{"formula": "CrSe₈Ti₃", "sg": "R3̄m", "xc": "r2SCAN+rVV10", "nearest neighbours (Cr–Se) [Å]": 2.52, "nearest neighbours (Ti–Se) [Å]": 2.54}
{"formula": "Al₄CuIr₃Y₂", "sg": "P4̄m2", "xc": "DFT (r2SCAN)", "nearest neighbours (Cu–Al) [Å]": 2.44, "nearest neighbours (Ir–Al) [Å]": 2.44, "nearest neighbours (Y–Ir) [Å]": 3.11}
{"formula": "Cl₆CsNaPb₂", "sg": "R3", "xc": "r2SCAN+rVV10", "nearest neighbours (Pb–Cl) [Å]": 2.83, "nearest neighbours (Na–Cl) [Å]": 2.85, "nearest neighbours (Cs–Cl) [Å]": 3.36}
{"formula": "FeNiRh4Al2", "sg": "P4/mmm", "xc": "DFT (r2SCAN)", "nearest neighbours (Fe–Rh) [Å]": 2.57, "nearest neighbours (Ni–Rh) [Å]": 2.57, "nearest neighbours (Rh–Al) [Å]": 2.57}
{"formula": "RbSc(SeO3)(SeO4)", "sg": "R-3m", "xc": "DFT (r2SCAN)", "nearest neighbours (Se–O) [Å]": 1.61, "nearest neighbours (Sc–O) [Å]": 2.05, "nearest neighbours (Rb–O) [Å]": 3.11}
{"formula": "Ca₆MgZn₅", "sg": "Cmmm", "xc": "DFT (r2SCAN)", "nearest neighbours (Ca–Zn) [Å]": 3.13, "nearest neighbours (Ca–Mg) [Å]": 3.27}
{"formula": "Ba₂Bi₂Sr", "sg": "Cmc2₁", "xc": "r2SCAN+rVV10", "nearest neighbours (Sr–Bi) [Å]": 3.24, "nearest neighbours (Ba–Bi) [Å]": 3.55}
{"formula": "PdPt₆Rh₂", "sg": "C2/m", "xc": "DFT (r2SCAN)", "nearest neighbours (Pt–Pt) [Å]": 2.68, "nearest neighbours (Rh–Pt) [Å]": 2.68, "nearest neighbours (Pd–Pt) [Å]": 2.73}
{"formula": "AuGa₃Sr₂Zn₄", "sg": "P4̄m2", "xc": "DFT (r2SCAN)", "nearest neighbours (Zn–Ga) [Å]": 2.53, "nearest neighbours (Au–Zn) [Å]": 2.60, "nearest neighbours (Sr–Zn) [Å]": 3.36}
{"formula": "Rb2HgBe2Br6", "sg": "P-1", "xc": "r2SCAN+rVV10", "nearest neighbours (Be–Br) [Å]": 2.13, "nearest neighbours (Rb–Br) [Å]": 3.42, "nearest neighbours (Hg–Br) [Å]": 3.60}
{"formula": "CsTi3O(PO4)(P2O7)2", "sg": "Cm", "xc": "DFT (r2SCAN)", "nearest neighbours (P–O) [Å]": 1.50, "nearest neighbours (Ti–O) [Å]": 1.82, "nearest neighbours (Cs–O) [Å]": 3.12}
{"formula": "Ti2Ni-type CoHf₂", "xc": "DFT (r2SCAN)", "nearest neighbours (Hf–Co) [Å]": 2.62}
{"formula": "CrMnSiV", "sg": "F4̄3m", "xc": "DFT (r2SCAN)", "nearest neighbours (Cr–Si) [Å]": 2.48, "nearest neighbours (V–Cr) [Å]": 2.48, "nearest neighbours (V–Mn) [Å]": 2.48}
{"formula": "Mg₆Pd₂Pt", "sg": "P3̄m1", "xc": "DFT (r2SCAN)", "nearest neighbours (Mg–Pt) [Å]": 2.58, "nearest neighbours (Mg–Pd) [Å]": 2.69}
{"formula": "SrCaGa", "sg": "Pnma", "xc": "DFT (r2SCAN)", "nearest neighbours (Ca–Ga) [Å]": 3.17, "nearest neighbours (Sr–Ga) [Å]": 3.28}
{"formula": "AgF₆TiTl", "sg": "P3", "xc": "DFT (r2SCAN)", "nearest neighbours (Ti–F) [Å]": 1.87, "nearest neighbours (Ag–F) [Å]": 2.45, "nearest neighbours (Tl–F) [Å]": 2.76}
{"formula": "Y3Cu5", "sg": "Cmcm", "xc": "DFT (r2SCAN)", "nearest neighbours (Cu–Cu) [Å]": 2.43, "nearest neighbours (Y–Cu) [Å]": 2.88}
{"formula": "AsNiTi₂", "sg": "P2₁/m", "xc": "DFT (r2SCAN)", "nearest neighbours (Ni–As) [Å]": 2.36, "nearest neighbours (Ti–Ni) [Å]": 2.47, "nearest neighbours (Ti–As) [Å]": 2.59}
{"formula": "Ba3Pd2Sn7", "sg": "Cmmm", "xc": "DFT (r2SCAN)", "nearest neighbours (Pd–Sn) [Å]": 2.70, "nearest neighbours (Ba–Sn) [Å]": 3.44}
{"formula": "Li₂O₆OsTi", "sg": "R3", "xc": "DFT (r2SCAN)", "nearest neighbours (Os–O) [Å]": 1.88, "nearest neighbours (Ti–O) [Å]": 1.90, "nearest neighbours (Li–O) [Å]": 1.99}
{"formula": "Cs₃O₈RbTe₂", "sg": "P3̄m1", "xc": "DFT (r2SCAN)", "nearest neighbours (Te–O) [Å]": 1.81, "nearest neighbours (Rb–O) [Å]": 2.79, "nearest neighbours (Cs–O) [Å]": 2.83}
{"formula": "C₂CeRh", "sg": "P4₃", "xc": "DFT (r2SCAN)", "nearest neighbours (C–C) [Å]": 1.35, "nearest neighbours (Rh–C) [Å]": 2.05, "nearest neighbours (Ce–C) [Å]": 2.77}
{"formula": "K₄Nb₂O₂₃Si₈", "sg": "P1̄", "xc": "DFT (r2SCAN)", "nearest neighbours (Si–O) [Å]": 1.58, "nearest neighbours (Nb–O) [Å]": 1.77, "nearest neighbours (K–O) [Å]": 2.72}
{"formula": "AuNdSn", "sg": "P6₃/mmc", "xc": "DFT (r2SCAN)", "nearest neighbours (Au–Sn) [Å]": 2.70, "nearest neighbours (Nd–Au) [Å]": 3.37}